Computed values

We ran DD-PBE0 on HSE06 geometries on the complex formed by a F-for-O substitution and a F-for-O substitution in monoclinic ZrO2 (space group P21/c, #14) (charge +1, spin 1/2, on the O site with 3 Zr at a mean 2.09 Å and the O site with 3 Zr at a mean 2.09 Å, about C1 symmetry, nucleus: Zr with 5 O at 2.11 to 2.20 Å and 2 F at 2.21 Å, with the most spin) (remark: hardly checked against measurements for such a metal; the orbital term is left out, and may be large; the isotropic part lacks core polarization) and found that its axial hyperfine parameter b of ⁹¹Zr (defined by A∥ = a + 2b) is -14.0 MHz.

When interstitial Ar in Pt (space group Fm-3m) (most stable site, Ar takes a site of Pt and pushes that atom out, Ar next to 13 Pt, host Pt displaced off the lattice sites) is calculated with r²SCAN (remark: run without spin, though r2SCAN would give the crystal moments), the net Bader charge of argon is -0.05 e and the QTAIM atomic basin volume of Ar is 14.1 Å³.

We ran RPBE//rev-vdW-DF2 on the reaction Ti(N(CH3)2)2Cl2* → Ti(N(CH3)2)2Cl* + Cl* on Si-terminated C54-TiSi2(111) precovered with 5.1 I per nm² (1.36 nm² cell) (remark: the barrier may be too high, as the path starts above the reactants' lowest state; the layer rearranges into a higher form than its reference, and a lower one may exist; the reactant is unbound in this method, so this means little) and found that its reaction barrier measured from the adsorbed reactant is 0.74 eV.

When interstitial N in hafnium zirconium oxide HfZrO4 (space group Pc, #7) (net spin 0 μB at charge +5 and 1 μB at charge +4, in a metastable form at charge +4) is calculated with DD-r2SCAN (remark: one charge is never the lowest (negative U); an unsure charge correction; the carrier changes its orbital on the way; one vibration describes it poorly; a lower structure may be missing; from an extrapolated curve; such barriers missed their lab check, and real ones can be far lower), the classical barrier to electron trapping by the defect in charge state +5, from configuration-coordinate curves is 0.00 eV.

We ran ωB97X-D3(BJ) on the gas-phase protolysis W(CH3)5F + HF → W(CH3)4F2 + CH4 and found that its entropy of activation at 298 K and 1 bar (singlet pathway, from separated reactants) is -168.8 J/(mol K) and its zero-point energy correction to the activation enthalpy from separated reactants (singlet pathway) is 5.1 kJ mol⁻¹.

When Ge on B's site in TaB2 (space group P6/mmm) is calculated with RPBE on r2SCAN geometries (remark: not checked against measurements), the heat of solution of germanium (references: bulk Ge and bulk B) is 5.20 eV.

We ran HSE06 on r2SCAN geometries on an O atom (bonded to 1 In and 2 Ga at 1.84 to 2.15 Å) (the higher in coupling of 2 such) in non-crystalline In-Ga oxide of metal composition In:Ga = 1:2 (defect-free, quenched sample 7) (remark: such values missed their lab check; a learned potential made the glass) and found that its ¹⁷O quadrupolar coupling constant C_Q is 6.25 MHz.

When the second transition state in the aqueous cleavage of the Si-H bond of Si-H on the dimer of a nine-atom cage cut from Si(100) and capped with H (a cluster model of silicon) by F⁻ (3 further explicit waters, etchant at 1 mol/L, associative path; at this point: Si-H breaks and H transfer) is calculated with ωB97M-V/SMD//B3LYP-D4, the Wiberg bond index of the Si–H bond to the leaving group is 0.17, the partial charge on the central Si from IAO population analysis is 0.58 e and the IAO charge on the leaving H is -0.31 e.

When an O atom (bonded to 1 In and 3 Zn; 3.62 Å from the defect) at an O vacancy (charge 0; the missing O was bonded to 3 In and 1 Zn; nearest metals In at 1.7 Å, In at 2.2 Å, Zn at 2.3 Å, In at 2.7 Å and Zn at 3.4 Å) in non-crystalline In-Zn oxide of metal composition In:Zn = 2:1 is calculated with HSE06 on r2SCAN geometries (remark: such values missed their lab check; a learned potential made the glass; it may ionize in a larger cell), the ¹⁷O quadrupolar coupling constant C_Q is 1.55 MHz.

When an In atom (with a share of the trapped electrons; neighbours O at 2.13, 2.23, 2.25 and 2.53 Å; nearest metal In at 2.96 Å; 1.79 Å from the defect) at an O vacancy (charge 0; the missing O was bonded to 4 In; nearest metals In at 1.8 Å, In at 2.1 Å, In at 2.2 Å, In at 2.8 Å and In at 3.5 Å) in amorphous mixed oxide of indium, gallium and zinc in the atomic proportions 4:1:1 is calculated with r2SCAN ΔSCF (remark: not checked against measurements; a learned potential made the glass; includes a lasting rearrangement of the glass), the In 3d core-level binding energy shift relative to the In average in the defect-free film is -0.25 eV.

When the complex formed by the O self-interstitial and interstitial H in A-type La2O3 (charge -1, at a 6-fold site of O, C2h symmetry, local vibrational mode: the highest of 5, a bend or wag of H across its bonds to O and O) is calculated with r²SCAN (remark: the structure may be metastable in r2SCAN), the Δω_harm (H→D at the defect) is -359.6 1/cm and the ratio of harmonic wavenumbers before and after replacing the H atom in the defect with deuterium is 1.389.

We ran B3LYP-D4/C-PCM on the third transition state in the aqueous cleavage of the Si-O bond of SiF3-OSi(OH)F2 (a cluster model of SiO2) by water (helped by H3PO4) (3 further explicit waters, etchant at 1 mol/L, associative path; at this point: H transfer) and found that its d(Si–O) for the bond to the leaving group is 1.925 angstrom and its magnitude of the imaginary vibrational frequency is 291 1/cm.

We ran harmonic transition-state theory on RPBE//rev-vdW-DF2 on the reaction CoCp(CO)2* → CoCp(CO)* + CO* on Co/Si-terminated CoSi(100) precovered with 14.1 Si per nm² (1.56 nm² cell) (remark: the surface itself rearranges; only an estimate, as no saddle converged; may be too fast, as any rise to the separated fragments isn't counted) and found that its log10 of the reactive sticking coefficient at 300 °C is -12.0.

We ran r²SCAN on an extra In atom in amorphous LaAlO3 (charge +1, Fermi level at mid-gap, mean over cells' lowest sites) (remark: not checked against measurements; a learned potential made the glass) and found that its E_sol (ref. bulk In) is 1.05 eV and its solution energy relative to a free In atom is -1.34 eV.

We ran r²SCAN on a Ti-for-Hf substitution in tetragonal HfSiO4 (space group I41/amd, #141) (net spin 1 μB at charge -1 and 2 μB at charge -2) (remark: such values missed their lab check) and found that its lattice relaxation energy in charge state -1, starting from the relaxed structure of charge state -2 is 1.03 eV, its S (q = -1, from the q = -2 geometry) is 21, its accepting-mode phonon energy ħΩ for charge state -1, along the -1/-2 configuration coordinate is 41 meV, its accepting-mode phonon energy ħΩ for charge state -2, along the -1/-2 configuration coordinate is 34 meV and its FWHM at 0 K of the luminescence from hole capture by a centre of charge -2 is 0.54 eV.

When a single P adatom on Fe(100) is calculated with r2SCAN+rVV10 (remark: this method missed its lab check on barriers), the adatom migration barrier for hopping in the most favourable direction is 1.602 eV.